Simulation summary

[DFT (r2SCAN)] LaRu4Sb12 (Im-3): colour CIELAB (L*) = 77, colour CIELAB (a*) = 1, colour CIELAB (b*) = -3, colour CIELAB (C*) = 3
[r²SCAN+rVV10] Zn3InSb3 (R-3): states at the Fermi level per eV per atom of its element (Zn 3d) = 0.012, states at the Fermi level per eV per atom of its element (In 5s) = 0.27, states at the Fermi level per eV per atom of its element (In 5p) = 0.095, states at the Fermi level per eV per atom of its element (Sb 5s) = 0.019, states at the Fermi level per eV per atom of its element (Sb 5p) = 0.48
[DFT (r2SCAN)] Cr2Ir (Fd-3m): reflectance (450 nm) = 68 %, reflectance (550 nm) = 67 %, reflectance (633 nm) = 63 %, reflectance (650 nm) = 64 %
[DFT (r2SCAN)] Sc6C2Bi3 (I4/mmm): shear modulus = 44.6 GPa, Young's modulus = 112 GPa, Poisson ratio = 0.25, density = 6.37 g/cm³, hydrostatic bulk modulus = 75.3 GPa, universal anisotropy index = 0.50
[DFT (r2SCAN)] BaPt2Ga4 (Immm): mean Bader basin volume (Ba) = 23.6 Å³, mean Bader basin volume (Pt) = 24.2 Å³, mean Bader basin volume (Ga) = 15.7 Å³
[DFT (r2SCAN)] LaIrCuGa2 (P4/nmm): colour CIELAB (L*) = 78, colour CIELAB (a*) = 0.00, colour CIELAB (b*) = 1, colour CIELAB (C*) = 1
[r²SCAN+U] CoAl3O6 (R3): mean Bader basin volume (Co) = 7.2 Å³, mean Bader basin volume (Al) = 3.2 Å³, mean Bader basin volume (O) = 11.4 Å³
[DFT (r2SCAN)] ScZnAlGe2 (P3m1): quadrupole coupling size (Zn) = 4.92 MHz, highest NQR line (Zn) = 1.48 MHz, field gradient Vzz (Al) = -0.33 ×10²¹ V/m², field gradient's asymmetry (Al) = 0.00, quadrupole coupling size (Al) = 1.18 MHz, highest NQR line (Al) = 0.354 MHz